First-principles data

Within r²SCAN+rVV10, Ag5Te2Se2 in C2/m is found to have an electron occupation of the 4d subshell per silver atom of 9.8, an E_F-referenced center of mass of the occupied Ag 4d partial DOS of -4.30 eV, an electron occupation of the 5s subshell per tellurium atom of 1.9, an E_F-referenced center of mass of the occupied Te 5s partial DOS of -11.72 eV, an electron occupation of the 5p subshell per tellurium atom of 4.3 and an E_F-referenced center of mass of the occupied Te 5p partial DOS of -3.35 eV.
K1 O6 Sc1 Se2 in P6_3mc was studied in r²SCAN shifted to the HSE06 gap, where its real part of the refractive index at 589 nm with the electric field perpendicular to c equals 1.87 and its n_c(589 nm) equals 1.69.